MgO (space group Fm-3m), Re on Mg's site, charge +1, spin 1, about D4h symmetry, nucleus: Mg with 6 O at 2.06 to 2.15 Å, 3.02 Å from the atom with the most spin, mean of 8 alike / r2SCAN on HSE06 geometries (remark: the sign means little, as η is near 1) / ²⁵Mg nuclear quadrupole coupling constant: -1.57 MHz